| crystal | symmetry | case | functional | average nearest-neighbor distance around Ce (CN = 12) [Å] | average nearest-neighbor distance around Y (CN = 12) [Å] |
|---|---|---|---|---|---|
| monoclinic Zn2Cu2YCeP4 | Pm, #6 | 1 + 1 superlattice | DFT (PBE) | 3.119 | 3.103 |